First-principles data

At the r2SCAN+rVV10 level, C4H4AgN3O2 (space group #29) shows an electron DOS effective mass of 13 mₑ, an effective DOS Nc (T = 300 K) of 1.1e+21 cm⁻³, a gap to the next-higher conduction band of 0.00 eV, an effective mass of holes of 23 mₑ, a m*_DOS,h of 16 mₑ and an effective valence band density of states (300 K) of 1.7e+21 cm⁻³.